DFT results

amorphous SiO₂ with 4.1 OH/nm², band of the bend of CH bonded to two C and Hf (mixed with the C-C stretch of CH bonded to two C and Hf; the 2nd highest in wavenumber of 5 such; 2 modes per cell) at the reacting site before the step O-H* + O-Hf(C5H5)(NMe2)2* → (O)2Hf(C5H5)(NMe2)* + HNMe2 (earlier: HfCp(NMe2)3 binds at O-H and loses NMe2 as HNMe2), 1.5 nm² cell / r2SCAN+rVV10 (remark: such values missed their lab check in r2SCAN+rVV10; one small patch, and a learned potential made the glass) / lowest harmonic frequency in the band 1084 cm^-1 / upper end of the band's harmonic frequency range 1088 cm^-1
Si(100)-(2×1) surface made up of H–Si–Si–OH dimers with all OH groups on one side of the row, band of the rock of CH3 bonded to Si (the highest in wavenumber of 3 such; 3 modes per cell) at the reacting site after the step O-H* + SiMe3(NMe2) → O-SiMe3* + HNMe2, 1.2 nm² cell / r2SCAN+rVV10 (remark: the product may have lower forms) / lowest harmonic frequency in the band 855 cm^-1 / upper end of the band's harmonic frequency range 860 cm^-1